DFT results

- monoclinic rubidium metaphosphate in No. 14: r2SCAN+rVV10 shear modulus 16 GPa, Young's modulus 41 GPa
- hexagonal Al<sub>3</sub>LuNi<sub>2</sub> in No. 191: DFT-r2SCAN shear modulus 81 GPa, Young's modulus 201 GPa
- GdIr2Si2 in I4/mmm: DFT-r2SCAN shear modulus 117 GPa, Young's modulus 289 GPa
- Heusler GaNi<sub>2</sub>Ti in No. 225: DFT-PBE shear modulus 49 GPa, Young's modulus 133 GPa
- orthorhombic B<sub>2</sub>CoNb<sub>2</sub>Rh in No. 26: DFT-r2SCAN shear modulus 136 GPa, Young's modulus 348 GPa
- tetragonal F<sub>7</sub>MnRb<sub>3</sub> in No. 127: r2SCAN+U shear modulus 14 GPa, Young's modulus 36 GPa
- trigonal C<sub>2</sub>Na<sub>2</sub>Pt in No. 164: r2SCAN+rVV10 shear modulus 26 GPa, Young's modulus 68 GPa
- cubic perovskite BRh<sub>3</sub>Y: DFT-PBE shear modulus 86.1 GPa, Young's modulus 223 GPa
- monoclinic LiO<sub>6</sub>Si<sub>2</sub>V in No. 14: r2SCAN+U shear modulus 75 GPa, Young's modulus 182 GPa
- hexagonal Au<sub>2</sub>Na in No. 194: DFT-r2SCAN shear modulus 24 GPa, Young's modulus 67 GPa
- hexagonal AlAuS<sub>2</sub> in No. 194: DFT-r2SCAN shear modulus 34 GPa, Young's modulus 90 GPa
- cubic Be<sub>2</sub>Nb in No. 227: DFT-r2SCAN shear modulus 109.6 GPa, Young's modulus 267 GPa